DFT results

PbClBr [P4/nmm] was studied in HSE06@PBE, where its calculated Eg (direct) equals 3.852 eV.